Calculated properties

| formula | space group | system | functional | remark | surface energy σ [J m⁻²] |
|---|---|---|---|---|---|
| monoclinic Pt$_{3}$Si (110) | - | 4.5 Å slab | DFT-HSE06 | doubtful: it includes the strain energy of another functional's geometry | 1.52 |
| SrBiO$_{2}$Cl (010) | P2$_{1}$/m | 6.3 Å slab | DFT-HSE06 | - | 0.50 |
| Mg4Au5Al | P4/mmm | (101) surface, 12.7 Å film | DFT (LDA) | doubtful: it includes the strain energy of another functional's geometry | 1.63 |
| NbRh (010) | P2$_{1}$/m | 9.1 Å slab | HSE03 | doubtful: it includes the strain energy of another functional's geometry | 2.51 |
| SrCa$_{4}$S$_{5}$ (010) | C2/m | 8.1 Å slab | PET-MAD-S 1.6+D3(BJ) (machine-learned potential) | - | 1.13 |
| Zr$_{2}$Pd$_{2}$AlSb (110) | I$\bar{4}$2d | 11.0 Å slab | DFT-PBEsol | - | 1.85 |
| SrAgVTe$_{3}$ (001) | P2$_{1}$/m | 9.4 Å slab | DFT-r2SCAN | - | 0.30 |
| Ti$_{3}$CuAl$_{2}$ (001) | P2/m | 20.5 Å slab | rev-vdW-DF2 | doubtful: it includes the strain energy of another functional's geometry | 1.94 |
| BaMg$_{2}$S$_{3}$ (010) | Immm | 7.7 Å slab | DFT-HSE06 | - | 0.45 |
| Ti$_{6}$Ni$_{2}$N (100) | C2/m | 10.1 Å slab | DFT-r2SCAN | - | 2.58 |
| ScRh4 | I4/m | (110) surface, 4.3 Å film | PET-MAD-S 1.6 (machine-learned potential) | - | 2.44 |
| RuRh$_{2}$NiAl$_{4}$ (110) | P4mm | 10.5 Å slab | DFT-PBEsol | - | 2.16 |
| CaY3Zr2N6 | C2/m | (100) surface, 7.1 Å film | r²SCAN+rVV10+SOC | doubtful: it includes the strain energy of another functional's geometry | 1.62 |
| RhCoP (100) | P4/nmm | 19.2 Å slab | DFT-r2SCAN | - | 2.17 |
| FeCo$_{7}$ (11$\bar{2}$0) | P$\bar{6}$m2 | 4.9 Å slab | EAM (force field) | - | 2.22 |
| KGeTe$_{3}$ (001) | P$\bar{1}$ | 13.0 Å slab | DFT-r2SCAN | - | 0.24 |
| BaPdZnAl | R3m | (11-20) surface, 10.9 Å film | r²SCAN+SOC | - | 0.83 |
| Heusler NbNi$_{2}$Ga (110) | Fm$\bar{3}$m | 6.3 Å slab | vdW-DF-cx | doubtful: it includes the strain energy of another functional's geometry | 2.35 |
| YNi2Cu4 | I4/mmm | (101) surface, 7.6 Å film | DFT-PBEsol | - | 1.95 |
| Ca$_{2}$CuFeO$_{3}$S (100) | P4/nmm | 5.6 Å slab | DFT-HSE06 | doubtful: it includes the strain energy of another functional's geometry | 0.84 |
| VAl5 | P6322 | (10-10) surface, 12.6 Å film | DFT-PBEsol | - | 1.82 |
| TaNbMoCr (110) | F$\bar{4}$3m | 4.4 Å slab | DFT-HSE06 | doubtful: it includes the strain energy of another functional's geometry | 2.93 |
| Ba$_{2}$PtGa (11$\bar{2}$0) | R3m | 4.5 Å slab | PET-OMAD-S (machine-learned potential) | - | 0.42 |
| Y3NiGa3Si2 | P-62m | (10-10) surface, 17.6 Å film | PET-OMat-S (machine-learned potential) | - | 1.03 |
| orthorhombic perovskite calcium iridate (001) | - | 10.5 Å slab | DFT-HSE06 | doubtful: it includes the strain energy of another functional's geometry | 1.61 |
| Sr$_{2}$BiF$_{2}$ (101) | I4/mmm | 11.6 Å slab | DFT-HSE06 | doubtful: it includes the strain energy of another functional's geometry | 0.58 |
| BaMg$_{2}$FeH$_{8}$ (10$\bar{1}$0) | P$\bar{3}$m1 | 11.7 Å slab | DFT (LDA) | - | 0.61 |
| BaAu$_{2}$ (110) | I4$_{1}$/amd | 6.3 Å slab | vdW-DF | doubtful: it includes the strain energy of another functional's geometry | 0.66 |
| PdNi6 | R-3m | (11-20) surface, 3.8 Å film | DFT-PBEsol | - | 2.42 |
| LuNi (010) | Pnma | 6.0 Å slab | DFT-r2SCAN | - | 1.56 |
| ZrNiAuAl | P-3m1 | (10-10) surface, 11.0 Å film | WC | doubtful: it includes the strain energy of another functional's geometry | 2.37 |
| NbW$_{4}$Mo (010) | Amm2 | 9.5 Å slab | DFT-PBEsol | - | 4.01 |